Simulation summary

Compound  Functional  Remark  Energy relative to the Cc phase [meV per atom]
beta-quartz SiO2  WC  doubtful: it includes the strain energy of another functional's geometry  10.43